Calculated properties

crystal; symmetry; system; theory; remark; result
2H-tantalum disulphide; -; tellurium substitutional on sulfur, 1/16 substitution; r2SCAN+rVV10; doubtful: the cells may differ in a second way, such as a distortion that only some of them made, so their differences needn't come from the stated change; electronic density of states near the Fermi level (within about 0.4 eV) 0.552 states/eV per atom
tantalum niobium antimonide (TaNb14Sb); P4/mmm; neutral niobium vacancy defect (site 5 of 5), supercell of 32 atoms; DFT-r2SCAN; -; maximum change in position of a host atom 0.163 Å